Simulation summary

When ordered TaWS3.5Se0.5 (Cm) is calculated with MS1, the density of states within about 0.4 eV of the Fermi energy is 0.284 states/eV per atom.

We ran HSEsol on a cadmium-on-zirconium substitution (Cd_Zr) in beta-ZrSi (8.33% Cd) and found that its density of states within about 0.4 eV of the Fermi energy is 0.301 states/eV per atom.

We ran r2SCAN on a neutral gallium-site vacancy (V_Ga) (5-fold site) in Y2Au4ZnGa3 (P-4m2) (30-atom cell) and found that its density of states within about 0.4 eV of the Fermi energy is 0.465 states/eV per atom.

We ran mBEEF on a sulfur-on-nitrogen substitution (S_N) (site 2 of 2) in In4N2PAs (R3m) (1 in 8) and found that its density of states within about 0.4 eV of the Fermi energy is 0.097 states/eV per atom.

When Bi substituting for Cr (site 2 of 2) in Cr2MoVO6 (R3) (1 in 8) is calculated with LDA, the density of states within about 0.4 eV of the Fermi energy is 0.467 states/eV per atom, the spin polarisation in the vicinity of the Fermi level is -34.25 %, the net spin magnetization integrated over the cell is 1.831 μB and the largest local spin magnetic moment μ_spin is 2.110 μB.

When a neutral zirconium antisite on the hafnium site (Zr_Hf) in HfZr2 (P6/mmm) (36-atom cell) is calculated with N12, the density of states within about 0.4 eV of the Fermi energy is 0.923 states/eV per atom.

We ran r2SCAN+rVV10 on Cr15Sb (I41/amd) (far pair) and found that its density of states within about 0.4 eV of the Fermi energy is 0.848 states/eV per atom.

When Hf4ZnN2S (P-6m2) is calculated with HSE03, the density of states within about 0.4 eV of the Fermi energy is 0.260 states/eV per atom.

When a neutral Al vacancy in TaCoAl2 (P4/mmm) (32-atom cell) is calculated with rev-vdW-DF2, the density of states within about 0.4 eV of the Fermi energy is 0.481 states/eV per atom.

We ran PBEsol on CrRh2Se4 (P-1) and found that its density of states within about 0.4 eV of the Fermi energy is 0.554 states/eV per atom and its largest local spin magnetic moment μ_spin is 2.503 μB.

When a neutral interstitial boron atom (B_i) in VRuMo2O10 (P4) (28-atom cell) is calculated with PBEsol, the density of states within about 0.4 eV of the Fermi energy is 0.312 states/eV per atom, the spin polarisation in the vicinity of the Fermi level is 40.64 %, the net spin magnetization integrated over the cell is 2.639 μB and the largest local spin magnetic moment μ_spin is 0.946 μB.

When SrCu3O4 (P4/mmm) is calculated with r2SCAN, the density of states within about 0.4 eV of the Fermi energy is 0.256 states/eV per atom, the spin polarisation in the vicinity of the Fermi level is 27.79 % and the largest local spin magnetic moment μ_spin is 0.578 μB.

When a tellurium-on-sulfur substitution (Te_S) (site 2 of 4) in VSn2NbS8 (P2/m) (1 in 16) is calculated with rVV10, the density of states within about 0.4 eV of the Fermi energy is 0.327 states/eV per atom, the spin polarisation in the vicinity of the Fermi level is 51.37 %, the net spin magnetization integrated over the cell is 3.674 μB and the largest local spin magnetic moment μ_spin is 1.518 μB.

We ran r2SCAN+SOC on a tantalum-on-scandium substitution (Ta_Sc) (8-fold site) in Sc5Si3 (P63/mcm) (1 in 30) and found that its density of states within about 0.4 eV of the Fermi energy is 0.619 states/eV per atom.

When a zinc-on-aluminum substitution (Zn_Al) (site 3 of 4) in GaAl2N2As (P3m1) (1 in 16) is calculated with HSE06, the density of states within about 0.4 eV of the Fermi energy is 0.054 states/eV per atom.

When a strontium-on-molybdenum substitution (Sr_Mo) (site 1 of 2) in MoN (P63/mmc) (1 in 16) is calculated with HSE06, the density of states within about 0.4 eV of the Fermi energy is 0.279 states/eV per atom.

We ran r2SCAN on a neutral gold antisite on the lanthanum site (Au_La) (next to 2 Au and 4 Pt) in La4Pt3Au (Pm-3m) (32-atom cell) (remark: doubtful) and found that its density of states within about 0.4 eV of the Fermi energy is 0.567 states/eV per atom.

We ran OFR2 on a nickel-on-rhodium substitution (Ni_Rh) in Mg4IrRhSn2 (P-6m2) (1 in 4) and found that its density of states within about 0.4 eV of the Fermi energy is 0.336 states/eV per atom.

When a neutral hafnium antisite on the titanium site (Hf_Ti) in HfWTi2O8 (Cmmm) (24-atom cell) is calculated with HSE06, the density of states within about 0.4 eV of the Fermi energy is 0.305 states/eV per atom.

We ran optPBE-vdW on Ti6CoCu5 (Cmm2) and found that its density of states within about 0.4 eV of the Fermi energy is 0.754 states/eV per atom.

When a neutral scandium-site vacancy (V_Sc) (next to 3 C) in Sc8C3N (R-3m) (24-atom cell) is calculated with r2SCAN+rVV10, the density of states within about 0.4 eV of the Fermi energy is 0.634 states/eV per atom.

We ran r2SCAN on an aluminum-on-zinc substitution (Al_Zn) in ordered Mg0.6Zn0.4 (C2/m) (1 in 12) and found that its density of states within about 0.4 eV of the Fermi energy is 0.289 states/eV per atom.

When ordered In0.2Ga0.8P0.2Sb0.8 (R3m) is calculated with r2SCAN, the density of states within about 0.4 eV of the Fermi energy is 0.050 states/eV per atom.

When AuSb2S2 (P-1) is calculated with rVV10, the density of states within about 0.4 eV of the Fermi energy is 0.241 states/eV per atom.